Computed values

monoclinic Ga2O3, tungsten dopant on a gallium site (W_Ga), charge 0, spin 3/2, on the Ga site with 6 O at a mean 2.00 Å, about Cs symmetry, nucleus: Ga with 4 O at 1.83 to 1.87 Å, 3.33 Å from the atom with the most spin by DD-PBE0 on HSE06 geometries (remark: rough, as it's sensitive to the k-mesh; the isotropic part lacks core polarization) => isotropic ⁶⁹Ga hyperfine coupling a 17.2 MHz, axial ⁶⁹Ga hyperfine coupling b (A∥ = a + 2b) 0.74 MHz
wurtzite GaN (P63mc), Al on Ga's site next to Fe on Ga's site, charge 0, spin 5/2, about C1 symmetry, nucleus: Ga with 4 N at 1.94 to 1.95 Å, 3.2 Å from the atom with the most spin, mean of 2 alike by HSE06 (remark: the isotropic part lacks core polarization) => isotropic ⁶⁹Ga hyperfine coupling a 6.42 MHz, axial ⁶⁹Ga hyperfine coupling b (A∥ = a + 2b) 0.94 MHz